Computed values

With PBEsol, we obtain for Hf2N2Se in P63/mmc (-0.75% equibiaxial strain in (0001)) a lowest optical phonon at the zone centre (negative if imaginary) of 53.41 cm⁻¹. Calculations on LaAgIn2 in R3m with optB88-vdW yield a calculated band gap of 0.0 eV.